Calculated properties

Task: estimate the BEEF-vdW result for NiPSe (P3m1, #156).
Answer: V/N 17.4 Å³ per atom

Task: estimate the DFT (PBEsol) result for In5N2P2As (R3m) (+0.8% biaxial strain in the (0001) plane).
Answer: V/N 21.9 Å³ per atom